DFT results

PdIn32Sn8S31 (R3, #146) by HSEsol -> net spin moment 0.00 μB/atom
NdBi15SbOSe10 (Pm) by r2SCAN+rVV10 (remark: 4f moments left out) -> net spin moment 0.00 μB/atom
Mg4NbV3F16 (Immm, #71) by r2SCAN+U -> net spin moment 0.00 μB/atom
ZnGeN2 (zinc germanium dinitride) (P-4m2, #115) by HSE -> net spin moment 0.00 μB/atom
KSr2Nb3Os8Sn5 (P4/mmm, #123) by r²SCAN -> net spin moment 0.02 μB/atom
Sr8Bi2Te5 (I4/mmm, #139) by r2SCAN+rVV10 -> net spin moment 0.00 μB/atom
YbAl2GeTe5 (R3m, #160) by r2SCAN+D4 (remark: the magnetic order is undecided) -> net spin moment 0.01 μB/atom
GaAl3Sb2As2 (Pmn21, #31) by r2SCAN+rVV10 -> net spin moment 0.00 μB/atom
PdSi9 (R-3m, #166) by r²SCAN -> net spin moment 0.00 μB/atom
PdHf8C4Br8 (P3m1, #156) by GGA-PBEsol -> net spin moment 0.00 μB/atom
Zr10As11 (P-6m2, #187) by r²SCAN -> net spin moment 0.00 μB/atom
Pd2CuB (Pnma, #62) by r²SCAN -> net spin moment 0.00 μB/atom
CsCl-type TiRe by GGA-PBEsol -> net spin moment 0.00 μB/atom
LiAu3 (I4/mmm, #139) by r²SCAN -> net spin moment 0.00 μB/atom
AuAlF8 (P21) by r2SCAN+rVV10 -> net spin moment 0.00 μB/atom
Bi4As3Se (Pm, #6) by r2SCAN+rVV10 -> net spin moment 0.00 μB/atom
Na3SrNb4O12 (P42mc, #105) by r²SCAN -> net spin moment 0.00 μB/atom
Ta2W4Mo3 (P4/nmm, #129) by r²SCAN -> net spin moment 0.00 μB/atom
Th2CoSi3 (P6/mmm, #191) by r²SCAN (remark: the magnetic order is undecided) -> net spin moment 0.00 μB/atom
YPd5Hg4 (Cmmm, #65) by r²SCAN -> net spin moment 0.00 μB/atom
Y3SiN4H (I4/mcm, #140) by r²SCAN -> net spin moment 0.00 μB/atom
Nb2N3 (Ia-3, #206) by r²SCAN (remark: the magnetic order is undecided) -> net spin moment 0.07 μB/atom
ZrReN3 (Cmcm, #63) by r²SCAN -> net spin moment 0.00 μB/atom
Mn2Fe3As4 (P42/m, #84) by r²SCAN -> net spin moment 0.00 μB/atom